{"compound": "first intermediate in the aqueous cleavage of the Ti-O bond of Ti(OSiH3)2(OH)-OSiH3 (a cluster model of a silicate of Ti) by F⁻", "system": "3 further explicit waters, etchant at 1 mol/L, a path on which the metal first binds the new group; at this point: with the bond whole and a new group other than water on the metal", "method": "B3LYP-D4/C-PCM", "Ti–O(leaving group) distance [Å]": 1.876, "new Ti–F bond length [Å]": 1.891, "angle between the newly formed bond and the leaving-group bond [deg]": 172}